DFT results

r2SCAN+rVV10 run on hydroxylated monoclinic ZrO2(-111), with 4.5 bridging OH per nm², Zr atom (in C4H11N2Zr; bonded to 2 N and C, and to 2 O of the surface) of the adsorbed product of the step O-Zr(NMe2)3* → O-Zr(NMe2)(NMeCH2)* + HNMe2 (earlier: Zr(NMe2)4 binds at O-H and loses NMe2 as HNMe2), coverage 0.75 per nm² (remark: the product may have lower forms) finished: shortest bond length Zr-N = 2.03 Å, longest bond length Zr-N = 2.16 Å, bond length Zr-C = 2.35 Å, shortest bond length Zr-O (to the surface) = 1.93 Å, longest bond length Zr-O (to the surface) = 2.05 Å, height above the adsorbate-free surface's top heavy atom = 1.0 Å
r2SCAN+rVV10 run on hydroxylated monoclinic HfO2(001) surface (7.6 bridging OH/nm²), Zr atom (in C8H26N4Zr; bonded to 4 N, and to 2 O of the surface) of reacted Zr(NMe2)4 (turned into C8H26N4Zr (with H2 from the slab, on O)), at a coverage of 0.95/nm² (remark: other products may be lower) finished: shortest bond length Zr-N = 2.05 Å, longest bond length Zr-N = 2.45 Å, shortest bond length Zr-O (to the surface) = 2.10 Å, longest bond length Zr-O (to the surface) = 2.26 Å, height above the adsorbate-free surface's top heavy atom = 1.8 Å